monoclinic ordered Sn0.125Si0.875 (Pm, #6) by revPBE (remark: doubtful: so small a gap may close between the k-points) → calculated band gap 0.03 eV
AlNbO4 (P-4m2) by revTPSS → calculated band gap 2.30 eV